[r²SCAN] orthorhombic TaPt₂ [Cmcm]: theoretical band gap = 0.00 eV
[HSE] Cs2Au2HgBi2 [C2/m]: theoretical band gap = 1.76 eV
[r²SCAN] U4Co4AlGe [P-4]: theoretical band gap = 0.00 eV
[r²SCAN] trigonal Cu₃InO₆ [P-3m1]: theoretical band gap = 0.33 eV